Computed values

rhombohedral ScLaAsTe (R3m)
functional: r2SCAN
density of states within about 0.2 eV of the Fermi level: 0.672 states/eV per atom
mean Fermi velocity: 2.919 10⁵ m/s
Drude plasma energy (mean over directions): 2.682 eV
Drude plasma energy (in the basal plane): 3.110 eV
Drude plasma energy (along c): 1.495 eV
resistivity times mean free path, ρλ (mean over directions): 23.04 10⁻¹⁶ Ω m²

hexagonal CrSi2, -1% (0001) biaxial strain
functional: PBEsol+DMFT
computed band gap: 0.34 eV
measured: unstrained CrSi2 (C40 hexagonal, P6222): band gap 0.35 eV (indirect)

tetragonal MnCu2SiSe4 (I-42m)
functional: LDA (VWN)
largest spin moment on one atom: 4.243 μB

triclinic GaAlAg2SSe3 (P1)
functional: PBEsol
computed band gap: 0.87 eV

Cd4ZnSTe4 (R3m), -1% biaxial strain in the (11-20) plane
functional: PBEsol
computed band gap: 0.30 eV

tetragonal WZnO4 (I41/a)
functional: r2SCAN
remark: doubtful: two programs disagree under PBEsol
lattice constant c: 11.56 Å

monoclinic MoZnO4, -1.5% uniaxial strain parallel to [001]
functional: r²SCAN+D3(BJ)-ATM
computed band gap: 2.52 eV
measured: unstrained MoZnO4 (wolframite, P2/c): band gap 3.22 eV

monoclinic AlInB2N4 (Pm)
functional: r2SCAN
mean electron effective mass: 0.37 m_e

monoclinic Sc8Se7S5 (C2)
functional: r2SCAN
bulk modulus: 56 GPa

orthorhombic AgLi2Cl3 (Immm)
functional: r²SCAN0
computed band gap: 5.16 eV

tetragonal ZrOTe (P4/nmm)
functional: r2SCAN
volume: 20.7 Å³/atom

orthorhombic NbW2TiSi4 (Pmm2)
functional: vdW-DF
density of states within about 0.2 eV of the Fermi level: 0.489 states/eV per atom